Computed values

With PBEsol, we obtain for TaNi3 in Pmmn a D(E) averaged from about 0.2 eV below to about 0.2 eV above E_F of 0.640 states/eV per atom.
With PBEsol, we obtain for HfZr3O8 in P-4m2 a length of lattice vector a of 3.578 angstrom, a unit-cell parameter c of 10.33 angstrom, a D_calc of 7.285 g/cm3 and a mean nearest-neighbour distance of 2.072 angstrom.
With revTPSS, we obtain for Hf4WC5 in R-3m a D(E) averaged from about 0.2 eV below to about 0.2 eV above E_F of 0.197 states/eV per atom.
Calculations on CuAlI3Br in Cm (external pressure of 1 GPa) with LDA yield a theoretical E_g^dir of 0.687 eV.
With PBE, we obtain for Al4P3As in R3m (under uniaxial strain of -1% in the [1-100] direction) a volume per atom of 21.4 A^3/atom.
With PBEsol, we obtain for Gd2O3 in Ia-3 a theoretical band gap of 2.84 eV. As measured, Gd2O3 (Ia-3) has a band gap of 5.3 eV (bixbyite).
With PBE, we obtain for Ga2AlP3 in P6_3mc a theoretical E_g^dir of 1.631 eV.
With r²SCAN, we obtain for Y6ScAlN8 in C2/m a volume per atom of 13.5 A^3/atom.
Calculations on TaSbO5 in I4mm (external pressure of 5 GPa) with PBEsol yield a relative volume variation of -3.858 %.
Calculations on SnGeSTe in R3m (-1.2% biaxial strain parallel to (0001)) with LDA+SOC (remark: doubtful: the gap is so narrow that the bands may be crossed or inverted) yield a theoretical E_g^dir of 0.114 eV.
Calculations on HfGeSiO6 in P2 with PET-OMat-S (machine-learned potential) yield a volume per atom of 18.4 A^3/atom.
Calculations on GeHf3O8 in C2 with PBE yield a theoretical band gap of 4.45 eV.
With SCAN, we obtain for hexagonal diamond Si in P6_3/mmc a K_0 of 100 GPa. In experiments on Si (diamond, Fd-3m), the bulk modulus is 97.7 GPa (0 K).
Calculations on a nanosheet of CaH4ZnO4 (in-plane ε_xx = ε_yy = +0.5%) with HSE06@PBE yield an electron affinity (EA) of 1.28 eV.
With PBEsol, we obtain for ThZn2 in P6/mmm (+2.4% shear strain between [1-100] and [11-20]) (remark: doubtful) a mean Fermi velocity ⟨v_F⟩ of 3.635 10⁵ m/s.
With PBEsol, we obtain for Fe4CoNi5 in P4/mmm a theoretical band gap of 0.00 eV.